First-principles data

Task: estimate the DFT-PBEsol result for PbMgS2 (R-3m) (remark: without LO-TO splitting).
Answer: maximum zone-center phonon frequency (no LO-TO splitting) 261 cm^-1

Q: What does PBEsol+D3(BJ) give for AuInSeTe (P3m1) (remark: without LO-TO splitting)?
A: The maximum zone-center phonon frequency (no LO-TO splitting) is 220 cm^-1.

Task: estimate the DFT-PBEsol result for MgCdNF (P3m1) (remark: without LO-TO splitting).
Answer: maximum zone-center phonon frequency (no LO-TO splitting) 562 cm^-1

Task: estimate the DFT-r2SCAN result for HfNbN2 (P-6m2) (remark: without LO-TO splitting).
Answer: maximum zone-center phonon frequency (no LO-TO splitting) 639 cm^-1

Task: estimate the PET-OMat-S (machine-learned potential) result for ordered Mg0.25Zn0.75O (P3m1) (-1.2% (11-20) biaxial strain) (remark: without LO-TO splitting).
Answer: maximum zone-center phonon frequency (no LO-TO splitting) 579 cm^-1

Q: What does DFT-r2SCAN give for AlPO4 (I-4) (-0.75% (001) biaxial strain) (remark: without LO-TO splitting)?
A: The maximum zone-center phonon frequency (no LO-TO splitting) is 1113 cm^-1.

Task: estimate the SevenNet-0 (machine-learned potential) result for MoCoCu2 (Amm2) (remark: without LO-TO splitting).
Answer: maximum zone-center phonon frequency (no LO-TO splitting) 285 cm^-1

Q: What does DFT (LDA) give for SnPtS4 (P2/m) (-2.25% (001) biaxial strain) (remark: without LO-TO splitting)?
A: The maximum zone-center phonon frequency (no LO-TO splitting) is 348 cm^-1.